Calculated properties

[DFT (r2SCAN)] κ-CoMo4Zr9, (10-11) facet, spin polarisation off: surface energy = 2.08 J/m²
[r2SCAN+rVV10] LaTe4Y2 [Cmcm, No. 63], (001) facet: surface energy = 0.55 J/m²
[DFT (r2SCAN)] Mo4Ta [I4/mmm, No. 139], (105) facet: surface energy = 3.05 J/m²
[r2SCAN+rVV10] ordered Mg0.25Zn0.75Te [P-43m, No. 215], (331) facet: surface energy = 0.54 J/m²
[DFT (r2SCAN)] OsV [Pm-3m, No. 221], (100) facet: surface energy = 3.09 J/m²
[DFT (r2SCAN)] SmMoO4Cl [C2/m], (001) surface: surface energy = 0.34 J/m²
[DFT (r2SCAN)] GeIn4Sb2Te [I-42m, No. 121], (102) facet: surface energy = 0.46 J/m²
[DFT (r2SCAN)] CuLiSr [Pnma, No. 62], (101) facet: surface energy = 0.57 J/m²
[DFT (r2SCAN)] MoO12Y6 [R-3, No. 148], (0001) facet: surface energy = 0.86 J/m²
[DFT (r2SCAN)] BK3P2 [C2/c, No. 15], (010) facet: surface energy = 0.26 J/m²
[DFT (r2SCAN)] MnNaTe4Ti [Pm, No. 6], (102) facet: surface energy = 0.23 J/m²
[DFT (r2SCAN)] BPSi2 [R3m, No. 160], (01-12) facet: surface energy = 1.04 J/m²
[DFT (r2SCAN)] FeP4Si4 [P1, No. 1], (11-1) facet, spin polarisation off (remark: may be polar): surface energy = 1.33 J/m²
[DFT (r2SCAN)] AcHf2N3 [Immm, No. 71], (103) facet: surface energy = 1.44 J/m²
[DFT (r2SCAN)] Al6Sr5 [P-6m2, No. 187], (10-11) facet: surface energy = 0.76 J/m²
[DFT (r2SCAN)] LuCo3Be2 [P6/mmm], (11-21) surface: surface energy = 2.31 J/m²